{"compound": "intermetallic Ti5Co4Cu", "space_group": "P4/mmm", "method": "DFT-PBEsol", "density of states N(E) averaged over approximately EF ± 0.2 eV [states/eV per atom]": 1.147, "spin polarization around the Fermi energy [%]": 13.48, "VRH shear modulus G [GPa]": 40.87, "aggregate Young's modulus Y (VRH) [GPa]": 113.1, "c11 [GPa]": 214.4, "c12 [GPa]": 164.6}
{"compound": "LaScNi4", "space_group": "F-43m", "system": "Ta substituting for Sc, 1 in 4", "method": "DFT-r2SCAN", "density of states N(E) averaged over approximately EF ± 0.4 eV [states/eV per atom]": 0.768}
{"compound": "Zr4SnSe10", "system": "sheet", "method": "DFT-HSE06", "ionisation energy [eV]": 6.37}
{"compound": "Ge2Si", "space_group": "P21", "system": "(001) surface, 11.7 Å film, hydrogen-capped", "method": "DFT-r2SCAN", "ionisation energy [eV]": 5.10}
{"compound": "Br3 Cl1 Cs2 I2 Ta1", "space_group": "Fmm2", "method": "DFT-PBEsol", "formation energy [eV per atom]": -1.41}
{"compound": "TiTa2Ge2 (titanium tantalum germanide)", "space_group": "P4/mbm", "system": "(100) slab, 10.1 Å thick layer", "method": "DFT-HSE06", "work function Φ [eV]": 4.26}
{"compound": "SrRhGe3 (strontium rhodium germanide)", "space_group": "I4mm", "system": "(100) slab, 6.6 Å thick layer", "method": "HISS", "theoretical bandgap energy [eV]": 0.00}
{"compound": "intermetallic V3Fe", "space_group": "Pm-3n", "system": "Ni substituting for Fe (Ni_{Fe}), 1-in-8 replacement", "method": "DFT-r2SCAN", "energy of substitution [eV]": -0.62}
{"compound": "intermetallic ScAuSn", "space_group": "P-62m", "method": "vdW-DF3-opt2", "density of states N(E) averaged over approximately EF ± 0.4 eV [states/eV per atom]": 0.575}
{"compound": "Th3P4-type Pa3As4", "system": "Si substituting for As (Si_{As}), 1-in-16 replacement", "method": "DFT-HSE06", "density of states N(E) averaged over approximately EF ± 0.4 eV [states/eV per atom]": 0.953}
{"compound": "Mg2Al3B10", "space_group": "P6/mmm", "method": "DFT-HSE06", "c33 [GPa]": 433.2, "c44 [GPa]": 38.85, "Poisson's ratio from the Hill-averaged bulk and shear moduli": 0.225}
{"compound": "ScIn2GaO6 (scandium indium gallium oxide)", "space_group": "Cm", "system": "neutral In vacancy (V_{In}) (site 2 of 2), pure-element reservoirs, 30-atom supercell", "method": "DFT-PBEsol", "formation energy [eV]": 8.23}
{"compound": "Ca2MnN3", "space_group": "P-1", "system": "(001) surface, 17.3 Å film", "method": "BEEF-vdW", "remark": "doubtful", "work function Φ [eV]": 3.25}
{"compound": "CdSn3Se4", "space_group": "P4/mmm", "system": "(110) surface, 14.7 Å film", "method": "DFT-r2SCAN", "surface energy σ [J/m²]": 0.20}
{"compound": "(110)-oriented intermetallic Y3Ru2Au surface", "space_group": "P4/mmm", "system": "9.6 Å thick layer", "method": "HISS", "remark": "doubtful: it includes the strain energy of another functional's geometry", "surface energy σ [J/m²]": 1.60}
{"compound": "Ni3ZnSi2", "space_group": "P6/mmm", "system": "neutral Zn-on-Si antisite, 36-atom cell", "method": "DFT-HSE06", "density of states N(E) averaged over approximately EF ± 0.4 eV [states/eV per atom]": 0.324}